Computed values

Ga vacancy near the interface of Al₂O₃ on the Ga-terminated surface of GaAs(001), 6.1 Å deep in GaAs, measured from interface 1 (upper cation-terminated (001) face of GaAs against Al₂O₃), 4 As neighbours
functional: HSE06
remark: one site in one model; the defect moves or rebonds away from this site; this method missed its lab check
Fermi-contact term A_iso for Ga-69, atom of highest spin density, q = 0: 1937.5 MHz

amorphous oxide of Ga and Zn in the atomic ratio 5:1, Ga atom (bonded to 5 O; to 4 O without the defect; 3.84 Å from the defect) at an O vacancy holding one H (charge -1; as H on metal; the missing O was bonded to 2 Ga and 1 Zn; nearest metals Ga at 1.6 Å, Ga at 1.6 Å, Zn at 2.3 Å, Ga at 2.9 Å and Ga at 3.1 Å)
functional: r²SCAN
remark: not checked against measurements; a learned potential made the glass; metals trap two of the electrons; without the cell's charged background, about 0.2 eV higher per unit of positive charge; with the core hole its sign may differ
initial-state Ga 1s core-level binding energy shift relative to the Ga average in the defect-free film: -0.08 eV
Ga 1s binding energy shift in the initial-state approximation, relative to the same atom without the defect: -0.32 eV